compound & symmetry & theory & result \\
\hline
KBe$_2$F$_5$ & I$\bar{4}$2m & HSE06 & computed least direct gap 9.41 eV \\
LiNiScS3 & P6322 & a study of an altermagnet's splitting in HSE06 (with r2SCAN+rVV10's k-mesh correction) & mean altermagnetic splitting in HSE06 0.052 eV \\